With GGA-PBEsol, we obtain for the Fᵢ defect in zinc-blende aluminum arsenide (charge -1) a d(F–As) for the 2nd–5th nearest As atoms of 2.93 Å, a radial force constant kr between F and each of the 2nd to 5th closest neighbouring As atoms of 1.8 eV/Å², an interatomic distance r(F–As) to the 6th closest As atom of 3.10 Å and a F–As stretching force constant for the 6th nearest As atom of 1.0 eV/Å².